Simulation summary

PBEsol gives hcp Pd in P63/mmc a DOS within ~0.2 eV of E_F of 2.362 states/eV per atom. PBEsol gives CrB-type CaSi in Cmcm a DOS within ~0.2 eV of E_F of 0.452 states/eV per atom and a Fermi velocity averaged over the Fermi surface of 3.403 10⁵ m/s. SCAN predicts that PbSi₃C₂Ge₂ in P3m1 (remark: doubtful) has a DOS within ~0.2 eV of E_F of 0.151 states/eV per atom. PBE gives MnFeB2 in P21/m (+1% biaxial strain in the (001) plane, other dimensions held) a DOS within ~0.2 eV of E_F of 0.468 states/eV per atom, a near-E_F spin polarization of -53.55 % and a maximum local spin moment of 1.851 μB. LDA gives ZrReSe₄ in P-6m2 (+2.4% uniaxial strain parallel to [11-20]) a DOS within ~0.2 eV of E_F of 0.574 states/eV per atom. r²SCAN predicts that FeCoNi2 in Fm-3m has a DOS within ~0.2 eV of E_F of 0.885 states/eV per atom, a Fermi velocity averaged over the Fermi surface of 3.877 10⁵ m/s, a near-E_F spin polarization of -70.55 % and a maximum local spin moment of 3.002 μB. PBE predicts that TaW in Pm-3m has a DOS within ~0.2 eV of E_F of 0.731 states/eV per atom, a Fermi velocity averaged over the Fermi surface of 6.771 10⁵ m/s and a relative energy E_rel (reference: Amm2 structure) of -27.12 meV atom⁻¹. PBEsol predicts that CrFeHgZn in P4mm (at 2 GPa) (remark: not the ground state) has a DOS within ~0.2 eV of E_F of 0.813 states/eV per atom, a Fermi velocity averaged over the Fermi surface of 2.038 10⁵ m/s, a near-E_F spin polarization of -52.69 % and a maximum local spin moment of 2.821 μB. optB88-vdW predicts that TiTaAl₆ in C2/m (-2% biaxial strain parallel to (001)) has a DOS within ~0.2 eV of E_F of 0.320 states/eV per atom. PBE gives PdCu5 in C2/m (+0.8% biaxial strain in the (010) plane) a DOS within ~0.2 eV of E_F of 0.315 states/eV per atom, an E_strained − E_unstrained of 1.067 meV atom⁻¹ and a mean in-plane stress σ_∥ (positive = tensile) of 1.762 GPa. r2SCAN+D4 gives AuBiH₄ in Cmmm a DOS within ~0.2 eV of E_F of 0.226 states/eV per atom. PBEsol gives SrCuHfO₄ in I4mm (at 10 GPa) a DOS within ~0.2 eV of E_F of 0.090 states/eV per atom.